Within r²SCAN, Ga2AlInAs4 (P-42m, tetragonal) is found to have a highest zone-centre vibration of the computed cell of 352.3 cm⁻¹ and an energy of mixing from InGa3As4 and InAl3As4 in the P-43m structure of 2.142 meV/atom.

gallium(III) antimonide-I was studied in GGA-PBEsol, where its highest zone-centre vibration of the computed cell equals 222.5 cm⁻¹.

A sheet of AlB2N3 was studied in r²SCAN, where its highest zone-centre vibration of the computed cell equals 1199 cm⁻¹.

A sheet of W3TeS5 was studied in GGA-PBEsol, where its highest zone-centre vibration of the computed cell equals 421.9 cm⁻¹.

Si3Ge (P-4m2) was studied in SCAN, where its highest zone-centre vibration of the computed cell equals 497.6 cm⁻¹ and its energy of mixing from Ge and Si in the Fd-3m structure equals 16.82 meV/atom.

AgCu3Li4S4 (I-42m, tetragonal) was studied in GGA-PBEsol, where its highest zone-centre vibration of the computed cell equals 446.6 cm⁻¹ and its energy of mixing from LiCuS and LiAgS in the P42/mmc structure equals 3.496 meV/atom.

Within GGA-PBE, MgLi2C2O6 (R-3, rhombohedral) is found to have a highest zone-centre vibration of the computed cell of 1404 cm⁻¹.

Within PET-MAD-S 1.6 (machine-learned potential), Zn2STe (P3m1) is found to have a highest zone-centre vibration of the computed cell of 299.2 cm⁻¹.